Simulation summary

Zr8C4O [No. 115], neutral Zr vacancy (V_{Zr}) (site 1 of 4), relative to the pure elements, supercell of 26 atoms / optB88-vdW (remark: doubtful: it includes the strain energy of another functional's geometry) / formation energy E_f 4.25 eV
Ti3Ir2NiGa2Si [Amm2] / GGA-PBEsol / volume 14.1 Å³/atom